{"formula": "Na₃In(PO₄)₂", "sg": "C2/m, monoclinic", "xc": "DFT-r2SCAN", "net moment [μB/atom]": 0.0}
{"formula": "SrNi₃O₆", "sg": "P3̄1m, trigonal", "xc": "r2SCAN+rVV10", "net moment [μB/atom]": 0.0}